LAK on r2SCAN geometries run on amorphous In-Ga-Zn oxide (In:Ga:Zn = 2:1:2), O atom (bonded to 2 In and 2 Zn; 3.56 Å from the defect) at an O vacancy holding two H (charge 0; as two H on metals; the missing O was bonded to 2 In, 1 Ga and 1 Zn; nearest metals Zn at 1.9 Å, In at 2.2 Å, Ga at 2.3 Å, In at 2.6 Å and Zn at 3.1 Å) (remark: such values missed their lab check; a learned potential made the glass; includes a lasting rearrangement of the glass) finished: C_Q(¹⁷O) = -0.93 MHz
PBE0-D3(BJ)//ωB97X-D3(BJ) run on removal of one oxygen atom from an isolated GaOCl molecule to leave GaCl (remark: not checked against measurements) finished: 0 K bond dissociation energy = 2.93 eV
DFT (PBEsol) run on rutile TiO2 supercell (8 formula units) containing 2 oxygen vacancies and 2 Zn substituting for Ti, lowest-energy configuration found, relaxed to zero stress, space group P1, parent rutile axes with a ≤ b (remark: not checked against measurements; the rutile cell is probably only metastable) finished: a-axis length = 4.597 Å, cell parameter along the b axis = 4.651 Å, unit cell parameter c = 3.008 Å, V/Z = 32.15 Å3, largest cell-angle deviation Δθ_max from 90° = 1.2 degrees
HSE06 on r2SCAN+rVV10 geometries run on polar orthorhombic (Pca21) Hf0.5Zr0.5O2 with Ti on 6.25% of the cation sites, (001) film at -2% biaxial strain, one quasi-random Hf15Zr15Ti2O64 cell, uniform polarization reversal through the tetragonal structure (remark: not checked against measurements) finished: ferroelectric switching barrier = 58.7 meV per formula unit
PBEsol (partly with r2SCAN force constants) + T-matrix and Boltzmann transport run on bixbyite In2O3 in Ia-3, As on In's site, S6-symmetric In site, charge +2, no free-carrier scattering (remark: the same calculation in r2SCAN missed its lab check on dopants that give free carriers; the defect's scattering is probably a little low) finished: defect concentration for a 10% reduction in lattice thermal conductivity at 300 K = 1.3e+20 cm⁻³
LAK on r2SCAN geometries run on In-Ga-Zn oxide (amorphous, 2:3:1 metal atomic ratio), O atom (bonded to 1 In and 2 Ga; 2.84 Å from the defect) at interstitial H (charge -1; as H on metal; nearest metals Ga at 1.8 Å, In at 2.0 Å, Ga at 2.8 Å, Ga at 3.0 Å and Ga at 3.2 Å) (remark: such values missed their lab check; a learned potential made the glass; usually not the lowest form at this charge) finished: C_Q(¹⁷O) = 4.19 MHz
r2SCAN+rVV10 run on vacuum-separated HfO2 (001) slab containing 6 cation layers and constructed from the monoclinic structure (space group P21/c), 26 Å² surface cell, 2 H2O added to each of the top and bottom faces (remark: the same calculation in HSE06 missed its lab check; sensitive to the arrangement of H; the k-mesh can miss a band edge) finished: ionization energy from the bulk VBM averaged over both surfaces = 6.28 eV
harmonic transition-state theory on optB88-vdW//rev-vdW-DF2 run on Ta(NH2)F2* → TaF2* + NH2* on the N-terminated ε-TaN(10-11) surface (remark: the same calculation in rev-vdW-DF2 missed its lab check on barriers) finished: log10 of the forward rate coefficient in s⁻¹ at 200 °C = 7.0, log10 of the forward rate coefficient in s⁻¹ at 300 °C = 8.0, log10 of the forward rate coefficient in s⁻¹ at 400 °C = 8.7, log10 kb (s⁻¹ per site, unit coverages) at 300 °C = 5.5
r2SCAN ΔSCF on r2SCAN+rVV10 geometries run on Ru(0001)-p(2×2)-O (θ = 1/4, hcp sites), N atom (bonded to 3 C and Al) of intact adsorbed AlH3(NMe3), θ = 0.99 nm⁻² (remark: its lab check passed, but had no case like this; at best metastable, as a reacted form is lower; the hole is probably overscreened in this small cell) finished: EB(N 1s) (EF = 0, calibrated to one experimental line) = 400.18 eV
r2SCAN + a Boltzmann size-effect model run on CaNi2Si in P63/mmc, averaged over orientations, single crystal with fully diffuse surfaces (remark: not checked against measurements; its bulk resistivity comes from a calculation that missed its lab check) finished: ρ_film (5 nm, 295 K) = 38.5 micro-ohm cm, ρ_film (10 nm, 295 K) = 28.8 micro-ohm cm, ρ_film (20 nm, 295 K) = 23.7 micro-ohm cm, ρ_film (50 nm, 295 K) = 20.7 micro-ohm cm
r2SCAN + Boltzmann transport with a constant relaxation time run on tetragonal Cu2KSe2 in No. 139, r2SCAN lattice parameters and atomic positions (remark: this method missed its lab check on Hall coefficients for a constant mean free path; so anisotropic that a polycrystal's value can lie far from the mean) finished: normal Hall coefficient at 295 K (low field along a, negative for n-type conduction) = 7.78 ×10⁻¹⁰ m³/C, RH (ordinary, B → 0, B ∥ c, T = 295 K, negative if electron-like) = 2.89 ×10⁻¹⁰ m³/C, ordinary Hall effect (OHE) coefficient averaged over orientations at 295 K (weak field, negative for electrons) = 6.15 ×10⁻¹⁰ m³/C
LAK on r2SCAN geometries run on amorphous ternary oxide containing indium and gallium in a mole ratio of 1 to 1, Ga atom (bonded to 5 O; 2.95 Å from the defect) at interstitial H (charge +1; as a hydroxyl; nearest metals In at 2.7 Å, In at 2.7 Å, In at 2.9 Å, Ga at 2.9 Å and In at 3.0 Å) (remark: such values missed their lab check; a learned potential made the glass) finished: ⁷¹Ga quadrupolar coupling constant C_Q = 19.2 MHz